## α-cristobalite SiO2(101) with 4.9 single silanols per nm², O atom (in C2H3Cl2HfO2; bonded to C and Hf; one of 2 alike) of the adsorbed product of the step O-HfCl3* + AcOH → O-HfCl2(OAc)* + HCl (earlier: HfCl4 binds at O-H and loses Cl as HCl), coverage 0.61 per nm²
r²SCAN ΔSCF on r²SCAN+rVV10 geometries results
remark: its lab check passed, but had no case like this; the product may have lower forms
binding energy E_b of the oxygen 1s level with respect to the vacuum level of the surface without adsorbates (calibrated to one measured line): 538.20 eV
XPS chemical shift of O 1s from the substrate component: 0.22 eV
O 1s BE shift from the substrate line (initial-state part only): 0.40 eV
relaxation contribution to the O 1s chemical shift with respect to the substrate peak: -0.18 eV

## hydroxylated wurtzite ZnO(0001), with 5.6 bridging OH per nm², surface O atom (bonded to H and Zn; accepting an H bond from N; 0.7 Å above the adsorbate-free surface's top heavy atom) beside the adsorbed product of the step OH* + N2H4 → NHNH2* + H2O, coverage 0.92 per nm²
r²SCAN ΔSCF on r²SCAN+rVV10 geometries results
remark: the slab has an unscreened polarization field; the slab's own field lowers the top's lines by roughly 0.2 eV against the substrate's; the product may have lower forms
binding energy E_b of the oxygen 1s level with respect to the vacuum level of the surface without adsorbates (calibrated to one measured line): 533.85 eV
XPS chemical shift of O 1s from the substrate component: 0.58 eV
O 1s BE shift from the substrate line (initial-state part only): -0.69 eV

## amorphous HfO2 with 6.7 F per nm², surface O atom (bonded to 3 Hf, and to Al of the adsorbate; 3.1 Å below the adsorbate-free surface's top heavy atom) beside intact adsorbed AlMe3, coverage 0.84 per nm²
PBEsol ΔSCF on r²SCAN+rVV10 geometries results
remark: its lab check passed, but had no case like this; one small patch, and a learned potential made the glass; the surface is metastable, as it has a lower form
binding energy E_b of the oxygen 1s level with respect to the vacuum level of the surface without adsorbates (calibrated to one measured line): 536.62 eV
XPS chemical shift of O 1s from the substrate component: 0.84 eV

## amorphous InGaZnO₄ with 6.9 OH groups/nm², O atom (in F4HMoO; bonded to H and Mo, and to Ga of the surface) of the adsorbed product of the step O-MoF5* + H2O → O-MoF4(OH)* + HF (earlier: MoF6 binds at O-H and loses F as HF), coverage 0.86 per nm²
PBEsol ΔSCF on r²SCAN+rVV10 geometries results
remark: its lab check passed, but had no case like this; one small patch, and a learned potential made the glass; the surface is metastable, as it has a lower form; the product may have lower forms
binding energy E_b of the oxygen 1s level with respect to the vacuum level of the surface without adsorbates (calibrated to one measured line): 537.34 eV
XPS chemical shift of O 1s from the substrate component: 2.69 eV

## bare amorphous Al2O3, surface O atom (bonded to 2 Al, and to Al of the adsorbate; 0.3 Å below the adsorbate-free surface's top heavy atom) beside intact adsorbed AlCl3, coverage 0.90 per nm²
HSE06 ΔSCF on r²SCAN+rVV10 geometries results
remark: its lab check passed, but had no case like this; one small patch, and a learned potential made the glass; partly dissociated, with a bond stretched by over 18%; a bond of the surface opens
binding energy E_b of the oxygen 1s level with respect to the vacuum level of the surface without adsorbates (calibrated to one measured line): 537.40 eV
XPS chemical shift of O 1s from the substrate component: 0.58 eV

## bare hexagonal La2O3(0001), surface O atom (bonded to 4 La; 0.9 Å below the adsorbate-free surface's top heavy atom; one of 3 alike) beside reacted hexafluorobutadiene (split into 3 × F (on La) and C4F3 (on La and O)), coverage 0.83 per nm²
r²SCAN ΔSCF on r²SCAN+rVV10 geometries results
remark: its lab check passed, but had no case like this; other products may be lower; a little less sure, as it converged slowly
binding energy E_b of the oxygen 1s level with respect to the vacuum level of the surface without adsorbates (calibrated to one measured line): 533.22 eV

## hydroxylated anatase TiO2(001), with 4.7 terminal OH per nm², surface O atom (bonded to H and Ti, and to Al of the adsorbate; donating an H bond to O; 0.1 Å below the adsorbate-free surface's top heavy atom) beside the adsorbed product of the step O-H* + AlMe2(OiPr) → O-AlMe(OiPr)* + CH4, coverage 0.78 per nm²
PBEsol ΔSCF on r²SCAN+rVV10 geometries results
remark: its lab check passed, but had no case like this; the real surface's full reconstruction is left out; the product may have lower forms
binding energy E_b of the oxygen 1s level with respect to the vacuum level of the surface without adsorbates (calibrated to one measured line): 537.46 eV
XPS chemical shift of O 1s from the substrate component: 1.78 eV